CuCdAlS3 (Cm, #8), (001)-plane biaxial strain: -2%
functional: optB88-vdW
total energy per atom referenced to zero strain: 4.490 meV/atom
average of the two in-plane principal stresses (tension taken as positive): -1.766 GPa